Calculated properties

Formula, System, Theory, Remark, "min. E_seg, E(most stable segregation site) − E(most stable site in bulk W) [eV]"
B at the Σ13 (431)[-111] symmetric tilt grain boundary in bcc W, 0.98 solute atoms per nm², GGA-PBEsol, the same calculation in r2SCAN missed its lab check, -3.23